DFT results

| formula | symmetry | case | functional | result |
|---|---|---|---|---|
| MoSnSSe$_{3}$ | Cm, monoclinic | on the lattice of HfSnSSe3 | r2SCAN+rVV10 | average nearest-neighbour interatomic distance 2.499 Å; average nearest-neighbor distance at the 6-coordinate Mo site 2.562 Å |
| HfGa$_{12}$ | Fm$\bar{3}$m, cubic | - | r2SCAN | average nearest-neighbour interatomic distance 2.459 Å; a-axis length 10.47 Å; average nearest-neighbor distance at the 5-coordinate Ga site 2.494 Å |
| PtSnSe$_{3}$ | C2/m, monoclinic | +5.4% shear strain between [100] and [010] | r2SCAN+rVV10 | average nearest-neighbour interatomic distance 2.486 Å; shortest Se–X distance (X in the first shell) 2.459 Å; longest Se–neighbour distance in the first coordination sphere 2.584 Å |
| Na$_{2}$FeGeS$_{4}$ | C2, monoclinic | spins up-up-down | PBEsol | average nearest-neighbour interatomic distance 2.384 Å |
| t-ZrO$_{2}$ | - | +2.25% shear strain between [001] and [110] | HSE06 | average nearest-neighbour interatomic distance 2.070 Å; shortest Zr–X distance (X in the first shell) 2.070 Å; longest Zr–neighbour distance in the first coordination sphere 2.075 Å |
| TiAlTa$_{2}$O$_{8}$ | I$\bar{4}$, tetragonal | on the lattice of YAlTa2O8 | r2SCAN | average nearest-neighbour interatomic distance 1.922 Å; average nearest-neighbor distance at the 8-coordinate Ti site 2.327 Å |
| RbNa$_{2}$VO$_{4}$ | I$\bar{4}$2m, tetragonal | on the lattice of KNa2VO4 | HSE06 | average nearest-neighbour interatomic distance 1.994 Å; average nearest-neighbor distance at the 8-coordinate Rb site 2.958 Å |
| LiNbRhIn | F$\bar{4}$3m, cubic | on the lattice of LiNbRhAl | HSE06 | average nearest-neighbour interatomic distance 2.639 Å; average nearest-neighbor distance at the 8-coordinate In site 2.639 Å |
| CaAlCl$_{5}$ | C2/c, monoclinic | on the lattice of CaTiCl5 | r2SCAN | average nearest-neighbour interatomic distance 2.396 Å; average nearest-neighbor distance at the 6-coordinate Al site 2.354 Å |
| Au$_{5}$PS$_{4}$Cl$_{2}$ | Cm, monoclinic | on the lattice of Ag5PS4Cl2 | PBEsol | average nearest-neighbour interatomic distance 2.300 Å; mean distance between the Au site and its first-shell neighbors 2.495 Å |
| CrMoPAs3 | Cm | on the lattice of WMoPAs3 | r2SCAN | average nearest-neighbour interatomic distance 2.490 Å; average nearest-neighbor distance at the 8-coordinate Cr site 2.586 Å |
| Cd5Zn2Se7 | R3m | +1.5% biaxial strain in the (0001) plane, other dimensions held | HSE06 | average nearest-neighbour interatomic distance 2.598 Å; shortest Se–X distance (X in the first shell) 2.476 Å; longest Se–neighbour distance in the first coordination sphere 2.677 Å |
| Y4Ag4Se3STe4 | Pm | +1.8% shear strain between [001] and [010] | HSE06 | average nearest-neighbour interatomic distance 2.809 Å; shortest Se–X distance (X in the first shell) 2.762 Å; longest Se–neighbour distance in the first coordination sphere 3.406 Å |
| CaCu$_{6}$As$_{2}$ | P4/mmm, tetragonal | +3.38% shear strain between [110] and [001] | r2SCAN | average nearest-neighbour interatomic distance 2.492 Å |
| orthorhombic Rb<sub>2</sub>K<sub>2</sub>Mg<sub>2</sub>SnSi | Amm2, #38 | in the Rb<sub>2</sub>K<sub>2</sub>Cd<sub>2</sub>SnSi lattice | r2SCAN | average nearest-neighbour interatomic distance 3.139 Å; average nearest-neighbor distance at the 2-coordinate Mg site 2.657 Å |
| TaWV$_{2}$C$_{4}$ | C2/m, monoclinic | on the lattice of ZrWV2C4 | r2SCAN | average nearest-neighbour interatomic distance 2.114 Å; average nearest-neighbor distance at the 6-coordinate Ta site 2.209 Å |